DFT results

formula & space group & method & formation energy [eV/atom] \\
\hline
cubic Ti$_{4}$Au$_{4}$Al$_{3}$Tl & P-43m & PET-OMat-S+D3(BJ) (machine-learned potential) & -0.30 \\
tetragonal ordered Hg$_{0.5}$Zn$_{0.5}$Se & I-42d & HSE06 & -0.58 \\
Pb2HgSnTe2Se2 & P2/m & PET-MAD-S 1.6 (machine-learned potential) & -0.40 \\
cubic TaPtCu$_{4}$ & F-43m & HSE06 & -0.18 \\